First-principles data

With TASK on r²SCAN geometries, we obtain for GaP (F-43m) with Cd on 1.56% of the Ga sites (3.9×10²⁰ cm⁻³) (periodic array of neutral dopants, at the undoped r2SCAN lattice, no spin-orbit coupling) (remark: the same calculation in HSE06 missed its lab check) a free-hole optical mass m_opt of 0.464 m_e and a plasma energy E_p without background dielectric screening of 1.07 eV.
Calculations on Tl-doped Si₃Ge (P-4m2, 6.25% of Ge sites substituted, 7.5×10²⁰ cm⁻³) (ordered-alloy model without spin-orbit coupling, periodic arrangement of neutral dopant atoms, undoped bulk r2SCAN cell dimensions) with HSE06 on r²SCAN geometries (remark: this method missed its lab check) yield a free-hole optical mass m_opt of 0.351 m_e and a plasma energy E_p without background dielectric screening of 1.72 eV.
With HSE06 on r²SCAN geometries, we obtain for AlAs:Be (F-43m, [Be] = 1.4×10²¹ cm⁻³, 6.25% of the Al sublattice) (neutral dopants on a regular lattice, r2SCAN cell of the dopant-free crystal, SOC off) (remark: this method missed its lab check) a free-hole optical mass m_opt of 0.545 m_e and a plasma energy E_p without background dielectric screening of 1.86 eV.